Simulation summary

## Co1 Si1 (P2$_{1}$3, no. 198), free-standing 1.21 nm diameter [100] nanowire, 48-atom Co$_{24}$Si$_{24}$ repeat unit, axial transport at 300 K
PBEsol on rescaled r²SCAN geometries results
remark: not checked against measurements; functionals differ widely on its moments; the k-mesh may miscount a channel
conductance in the ballistic limit (Fermi energy shifted by -0.2 eV): 3.19 G₀
conductance in the ballistic limit (Fermi energy shifted by -0.1 eV): 3.33 G₀
conductance in the ballistic limit (Fermi energy shifted by +0.1 eV): 3.43 G₀
conductance in the ballistic limit (Fermi energy shifted by +0.2 eV): 2.79 G₀

## Rh (Fm$\bar{3}$m, no. 225), free-standing 0.83 nm diameter [100] nanowire, 15 atoms/cell, 300 K, I ∥ wire axis
PBEsol on rescaled r²SCAN geometries results
remark: not checked against measurements; functionals differ widely on its moments
Sharvin conductance: 8.37 G₀
ballistic conductance per unit cross-sectional area: 1.21 ×10¹⁵ S/m²
ballistic conductance per unit area normalised by its bulk value: 0.505
electrical conductivity normalized to the bulk value for the same constant relaxation time: 0.145
ratio of majority-spin to total ballistic conductance: 44 %